Simulation summary

## ordered Hg₀.₂₅Zn₀.₇₅Se₀.₅Te₀.₅ (#25), +0.5% [100] uniaxial strain
GGA-PBEsol results
energy relative to the unstrained cell: 0.099 meV/atom
uniaxial stress, positive in tension: 0.299 GPa

## Ga₂AlSbAs₂ (#8), +2% (001) biaxial strain
PET-MAD-S 1.6 (machine-learned potential) results
energy relative to the unstrained cell: 6.423 meV/atom
mean in-plane stress, positive in tension: 2.083 GPa

## SiO2 (P6422), -2.4% biaxial strain in the (11-20) plane
non-SCC DFTB (tight binding) results
energy relative to the unstrained cell: 10.02 meV/atom
mean in-plane stress, positive in tension: -5.104 GPa

## AgBiPCl, isolated sheet, +1% in-plane biaxial strain
r²SCAN results
energy relative to the unstrained cell: 0.839 meV/atom
mean in-plane stress, positive in tension: 0.527 N/m

## WZ InP, +4.5% [0001] uniaxial strain, lateral dimensions fixed
GFN1-xTB (tight binding) results
energy relative to the unstrained cell: 19.89 meV/atom
uniaxial stress, positive in tension: 5.130 GPa

## La-Tl compound La₃Tl (#221), +1.5% (001) biaxial strain
PET-MAD-S 1.6 (machine-learned potential) results
energy relative to the unstrained cell: 0.645 meV/atom
mean in-plane stress, positive in tension: 0.322 GPa

## ordered Zr₀.₂₅Ti₀.₇₅O₂ (#8), -1% (100) biaxial strain
GGA-PBE results
energy relative to the unstrained cell: 2.308 meV/atom
mean in-plane stress, positive in tension: -2.641 GPa

## ordered W₀.₅Mo₀.₅S₂ (#187), +2.4% [112̄0] uniaxial strain, lateral dimensions fixed
PET-OMAD-S+D3(BJ) (machine-learned potential) results
energy relative to the unstrained cell: 7.029 meV/atom
uniaxial stress, positive in tension: 5.673 GPa

## MoS2, sheet, +1% biaxial strain in its plane
GGA-PBE results
energy relative to the unstrained cell: 2.343 meV/atom
mean in-plane stress, positive in tension: 1.372 N/m

## SnSi₂Ge₃ (#156), +2.4% [11̄00] uniaxial strain
GFN1-xTB (tight binding) results
energy relative to the unstrained cell: 3.717 meV/atom
uniaxial stress, positive in tension: 1.961 GPa

## Ga₆Te₃Se₂S, isolated sheet, uniaxial strain of +3% parallel to the shortest primitive vector
GGA-PBE results
energy relative to the unstrained cell: 5.013 meV/atom
uniaxial stress, positive in tension: 1.642 N/m

## SnO (tin oxide), isolated sheet, +3% in-plane biaxial strain
GGA-PBEsol results
energy relative to the unstrained cell: 14.01 meV/atom
mean in-plane stress, positive in tension: 1.875 N/m

## ε-FeSi (#198), +1.6% [111] uniaxial strain, lateral dimensions fixed
SevenNet-0 (machine-learned potential) results
energy relative to the unstrained cell: 2.162 meV/atom
uniaxial stress, positive in tension: 3.907 GPa

## NaAgCl₂ (sodium silver chloride) (#123), +2.4% (110) biaxial strain
GGA-PBE results
energy relative to the unstrained cell: 3.955 meV/atom
mean in-plane stress, positive in tension: 1.082 GPa

## ordered In₀.₂₅Ga₀.₇₅P (#160), -1.5% (0001) biaxial strain
PET-OMAD-S (machine-learned potential) results
energy relative to the unstrained cell: 4.866 meV/atom
mean in-plane stress, positive in tension: -2.489 GPa

## ordered SrZr₀.₂₅Ti₀.₇₅O₃ (#47), +1% (010) biaxial strain
rigid-ion Morse (force field) results
energy relative to the unstrained cell: 2.692 meV/atom
mean in-plane stress, positive in tension: 3.349 GPa

## tetragonal PbTiO₃ (#99), +1% (110) biaxial strain
PET-MAD-S 1.6 (machine-learned potential) results
energy relative to the unstrained cell: 1.440 meV/atom
mean in-plane stress, positive in tension: 1.731 GPa

## ordered In₀.₅Ga₀.₅Se (#160), -2.4% (0001) biaxial strain
PBE+D3(BJ) results
energy relative to the unstrained cell: 9.366 meV/atom
mean in-plane stress, positive in tension: -2.378 GPa

## 4H-Ge (#194), +2% equibiaxial strain in (0001), other strain components zero
Tersoff (force field) results
energy relative to the unstrained cell: 10.54 meV/atom
mean in-plane stress, positive in tension: 3.567 GPa

## InGa₂N₃ (indium gallium nitride) (#8), -1.5% (001) biaxial strain
PET-OMat-S (machine-learned potential) results
energy relative to the unstrained cell: 6.155 meV/atom
mean in-plane stress, positive in tension: -5.098 GPa

## Cd₂ZnSe₃ (cadmium zinc selenide) (#119), -2% (001) biaxial strain
MACE-MPA-0+D3(BJ) (machine-learned potential) results
energy relative to the unstrained cell: 2.599 meV/atom
mean in-plane stress, positive in tension: -0.809 GPa

## LaAsTe₃ (#11), +3% [100] uniaxial strain
LDA results
energy relative to the unstrained cell: 8.232 meV/atom
uniaxial stress, positive in tension: 2.844 GPa

## Lu2FeCoC2 (Pmmm), +1.2% biaxial strain in the (100) plane
PET-OMat-S (machine-learned potential) results
energy relative to the unstrained cell: 4.182 meV/atom
mean in-plane stress, positive in tension: 3.799 GPa

## MgScS₂I (#119), +1.5% equibiaxial strain in (001), other strain components zero
r²SCAN results
energy relative to the unstrained cell: 3.649 meV/atom
mean in-plane stress, positive in tension: 1.487 GPa

## Al₆P₅As (#156), +2% (0001) biaxial strain
GGA-PBEsol results
energy relative to the unstrained cell: 9.051 meV/atom
mean in-plane stress, positive in tension: 3.445 GPa

## Ba₂TiSnO₆ (barium titanium tin oxide) (#123), +2% (110) biaxial strain
r²SCAN results
energy relative to the unstrained cell: 9.863 meV/atom
mean in-plane stress, positive in tension: 5.982 GPa

## ScZnAlO₄ (scandium zinc aluminum oxide) (#160), +1.5% equibiaxial strain in (0001), other strain components zero
rigid-ion Morse (force field) results
energy relative to the unstrained cell: 6.497 meV/atom
mean in-plane stress, positive in tension: 6.256 GPa

## Ba₂Ti₂Co₂As₄O (#139), +2.4% equibiaxial strain in (001), other strain components zero
CHGNet 0.3.0 (machine-learned potential) results
energy relative to the unstrained cell: 8.795 meV/atom
mean in-plane stress, positive in tension: 2.847 GPa

## ordered CdS₀.₄Se₀.₄Te₀.₂ (#119), +0.75% (100) biaxial strain
LDA results
energy relative to the unstrained cell: 0.826 meV/atom
mean in-plane stress, positive in tension: 0.646 GPa

## α-Ta, +1.5% (001) biaxial strain
EAM (force field) results
energy relative to the unstrained cell: 5.763 meV/atom
mean in-plane stress, positive in tension: 3.422 GPa

## Hf4CN3 (Cmmm), +3% biaxial strain in the (100) plane
PET-OMAD-S (machine-learned potential) results
energy relative to the unstrained cell: 31.01 meV/atom
mean in-plane stress, positive in tension: 13.83 GPa

## ordered Hf₀.₅Zr₀.₂₅Ti₀.₂₅N (#65), +3.6% shear, axes [001] and [010]
PET-OMAD-S (machine-learned potential) results
energy relative to the unstrained cell: 4.752 meV/atom
shear stress: 3.850 GPa